Within HISS, N on O's site next to interstitial H in beta-Ga2O3 (space group C2/m) (on the O site with 3 Ga neighbours at a mean 1.91 Å, net spin 1 μB at charge +3 and 0 μB at charge +2, in a metastable form at charge +2) (remark: the pair isn't bound at some charges; the host also self-traps holes; such values missed their lab check) is found to have a photon energy of vertical emission on hole capture at charge +2, if radiative of 0.58 eV and a vertical photoionization energy for hole emission from charge state +3 of 4.18 eV.

the 2H polytype of WSe2 (P63/mmc) with chlorine replacing 6.25% of the selenium (2.0×10²¹ dopant atoms per cm³) (bulk layered crystal, periodic array of neutral dopants, at the undoped r2SCAN+rVV10 lattice, no spin-orbit coupling) was studied in LAK on r2SCAN+rVV10 geometries (remark: not checked against measurements), where its Fermi level position above the conduction band edge of the undoped host in the rigid-band approximation (RBA) at the same electron count equals 0.296 eV and its Fermi-level density of states N(E_F) for the same number of electrons in rigid host bands equals 1.5e+22 per eV per cm³.

Boron trapped by the oxygen vacancy in tetragonal ruthenium dioxide (space group P42/mnm) (B next to 4 O) was studied in r2SCAN+rVV10 on rescaled r2SCAN geometries (remark: not checked against measurements; run without spin, though r2SCAN would give the crystal moments), where its binding energy of interstitial boron to the vacancy excluding ZPE (positive for attraction) equals 0.15 eV and its B–vacancy binding energy (relative to interstitial B, positive for attraction, with r2SCAN ZPE correction) equals 0.15 eV.

the reaction Al(CH3)3* → Al(CH3)2* + CH3* on Al/Ni-terminated NiAl(110) precovered with 2.4 dmap per nm² (1.64 nm² cell, dmap: 1-dimethylamino-2-propoxide) was studied in harmonic transition-state theory on optB88-vdW//rev-vdW-DF2 (remark: the same calculation in rev-vdW-DF2 missed its lab check on clean surfaces' barriers; the layer rearranges into a higher form than its reference, and a lower one may exist; the layer rearranges into a lower form than its reference; the layer has a lower arrangement that the search missed; the saddle has no imaginary mode on a rigid slab), where its log10 of the reverse rate constant in s⁻¹ at 300 °C, per site at unit coverages equals 8.9.

O interstitial near the amorphous HfO2/amorphous In2O3 interface (2.9 Å into the amorphous In2O3 from interface 2, bonded to 1 Hf + 2 In at charge +1, bonded to 4 In at charge -2) was studied in HSE (remark: one site in one model; shallow levels aren't counted; a stable charge may be missing; the defect moves or rebonds away from this site; a charge may be bound only by the small cell), where its equilibrium charge state for E_F = E_VBM of a-In2O3 equals 1 e and its thermodynamically stable charge state for E_F at the a-In2O3 CBM equals 0.00 e.

Within r2SCAN on HSE06 geometries, a pair made of S on a lattice site and Bi on a lattice site in diamond-cubic germanium (at the measured lattice, charge 0, spin 1/2, about Cs symmetry, nucleus: S with 3 Ge at 2.31 to 2.67 Å, part of the defect, 2.67 Å from the atom with the most spin) (remark: this charge is never the stable one; sensitive to the k-mesh; the isotropic part lacks core polarization) is found to have an A_iso(³³S) of 92.5 MHz and a dipolar part T of the ³³S hyperfine tensor (A∥ = A_iso + 2T) of 9.93 MHz.

Within RPBE//rev-vdW-DF2, the reaction MoO(acac)2(OH)* → MoO2(acac)2* + H* on Mo(111) (acac: acetylacetonate) (remark: this method puts whole depositions too far uphill; close to its periodic image, so may depend on the cell's size) is found to have a reaction energy relative to isolated adsorbed species, without coadsorbate interactions of -0.17 eV.

A Ga atom (bonded to 4 O; 3.58 Å from the defect) at interstitial H (charge -1; as a hydroxyl; nearest metals Zn at 2.7 Å, Ga at 2.7 Å, Ga at 2.9 Å, In at 2.9 Å and Ga at 3.2 Å) in amorphous In-Ga-Zn oxide (In:Ga:Zn = 1:3:2) was studied in r²SCAN (remark: not checked against measurements; a learned potential made the glass; metals trap two of the electrons, and in HSE06 such forms are almost never as stable as charge +1; without the cell's charged background, about 0.2 eV higher per unit of positive charge; with the core hole its sign may differ), where its Ga 1s XPS binding energy shift (initial-state approximation) referenced to the mean of all Ga sites in the defect-free film equals 0.30 eV and its initial-state chemical shift of the Ga 1s XPS binding energy from the same atom's defect-free value equals -0.12 eV.